Computed values

stannite-type Cu2FeGeSe4
functional: DFT-r2SCAN
calculated band gap: 0.5 eV

Ca3In2Ge3O12 garnet
functional: DFT-HSE06
calculated band gap: 4.6 eV

KNaNdNbO5 (space group P4/nmm, tetragonal)
functional: r²SCAN+rVV10
remark: 4f levels left out
calculated band gap: 3.8 eV

Ba2Ti11O24 (space group P1, triclinic)
functional: DFT-HSE06
calculated band gap: 4.4 eV

Bi7ScGe8Te20 (space group P3m1)
functional: DFT-HSE06
calculated band gap: 1.2 eV

CuAlGeSe4 (space group I-4, tetragonal)
functional: DFT-HSE06
calculated band gap: 2.1 eV
experiment: CuAlGeSe4 (tetragonal): band gap 2.34 eV

Sr4Zr3O10 (space group Pbca)
functional: DFT-HSE06
calculated band gap: 5.3 eV

BaCdGeTe4 (space group Ama2)
functional: DFT-HSE06
calculated band gap: 1.2 eV

RaSr3Zr4O12 (space group I4mm)
functional: r²SCAN+rVV10
calculated band gap: 3.8 eV

MnGa7Ta8F48 (space group P1, triclinic)
functional: PBE0
calculated band gap: 2.7 eV

Bi24NbSb7S48 (space group P1, triclinic)
functional: DFT-HSE06
calculated band gap: 1.0 eV

Pb7Ni8GeI8O48 (space group P1, triclinic)
functional: DFT-HSE06
calculated band gap: 1.7 eV